α-cristobalite SiO2(101) with a single-silanol density of 4.9 nm⁻², reaction O-H* + ZrBr4 → O-ZrBr3* + HBr (first ligand exchange), 1.63 nm² surface cell / r²SCAN+rVV10 / position of the slab's highest filled level on the vacuum scale prior to the reaction step -8.31 eV / lowest unoccupied eigenvalue of the slab prior to the step (E_vac = 0) -1.59 eV / E_HOMO − E_vac of the slab after the reaction step with any gaseous product removed -7.65 eV / post-reaction slab LUMO (vs. vacuum, any volatile product removed) -3.63 eV